DFT-r2SCAN run on nickel monoaluminide (space group Pm3̄m), relaxed (110)[001] shear, constant hydrostatic P = 4 GPa, stress and strain measured from the pressurized state finished: strain perpendicular to the slip plane at a shear strain of 1.4% = 0.0 %, strain perpendicular to the slip plane at a shear strain of 3.5% = 0.2 %, strain perpendicular to the slip plane at a shear strain of 7% = 0.9 %, strain perpendicular to the slip plane at a shear strain of 10.5% = 1.9 %, strain perpendicular to the slip plane at a shear strain of 14% = 3.2 %, strain perpendicular to the slip plane at a shear strain of 17.5% = 4.7 %